crystal	space group	method	remark	mixing energy relative to BaSrTi₂O₆ and BaSrHf₂O₆ in the P4mm structure [meV atom⁻¹]
TiHfSrBaO₆	Pmm2	B3LYP	doubtful: it includes the strain energy of another functional's geometry	1.247